When VW3Mo4 (space group Pmmm, #47) is calculated with r2SCAN, the width of hyperbolic range is 0.00 eV and the mean interband ε2 from 800 to 2500 nm is 28. When Mg2IrBi (space group P4/mmm) is calculated with r2SCAN, the width of hyperbolic range is 0.00 eV and the mean interband ε2 from 800 to 2500 nm is 19. When Zr4CoSi (space group P4/mcc, #124) is calculated with r2SCAN, the width of hyperbolic range is 0.00 eV and the mean interband ε2 from 800 to 2500 nm is 47. When Zr3Rh (space group P4/mmm, #123) is calculated with r2SCAN, the width of hyperbolic range is 0.00 eV and the mean interband ε2 from 800 to 2500 nm is 49. When Sr2ScAg3Sn4 (space group P-4m2, #115) is calculated with r2SCAN, the width of hyperbolic range is 0.08 eV and the mean interband ε2 from 800 to 2500 nm is 20. When RuIr3O8 (space group Immm, #71) is calculated with r2SCAN, the width of hyperbolic range is 0.00 eV and the mean interband ε2 from 800 to 2500 nm is 16. We ran r²SCAN+rVV10 on La6CP2Se3 (space group C2/m, #12) and found that its width of hyperbolic range is 0.00 eV and its mean interband ε2 from 800 to 2500 nm is 2.6. When CaCo2ZnGe2 (space group P-3m1, #164) is calculated with r2SCAN, the width of hyperbolic range is 0.00 eV and the mean interband ε2 from 800 to 2500 nm is 22. We ran r2SCAN on Mg5Pt2 (space group Ibam, #72) and found that its width of hyperbolic range is 0.00 eV and its mean interband ε2 from 800 to 2500 nm is 31. When La2CuN2 (space group I4/mmm, #139) is calculated with r2SCAN, the width of hyperbolic range is 0.00 eV and the mean interband ε2 from 800 to 2500 nm is 6.7. We ran r2SCAN on LaCo3Sn2 (space group P6_3/mmc, #194) and found that its width of hyperbolic range is 0.00 eV and its mean interband ε2 from 800 to 2500 nm is 38. When Cu3Ga (space group Imm2, #44) is calculated with r2SCAN, the width of hyperbolic range is 0.00 eV and the mean interband ε2 from 800 to 2500 nm is 20.